| Formula | Symmetry | Case | Method | Remark | Energy measured from that of the P3m1 ordering with an unlike-pair fraction of 25% [meV/atom] |
|---|---|---|---|---|---|
| ordered Sn0.5Si0.5C | P6_3mc, No. 186 | P3m1 ordering, 50% unlike pairs | DFT-HSE06 | doubtful: it includes the strain energy of another functional's geometry | -17.89 |